DFT results

bixbyite In2O3 (Ia-3), C on O's site next to Sn on In's site, charge 0, spin 1/2, on the In site with 6 O at a mean 2.18 Å, about C1 symmetry, nucleus: In with 5 O at 2.12 to 2.29 Å and 1 C at 2.40 Å, 2.4 Å from the atom with the most spin by HSE06 (remark: the isotropic part lacks core polarization) => smallest-magnitude principal value of the ¹¹⁵In hyperfine tensor 391 MHz, principal ¹¹⁵In hyperfine coupling constant of intermediate magnitude 395 MHz, largest-magnitude principal value of the ¹¹⁵In hyperfine tensor 526 MHz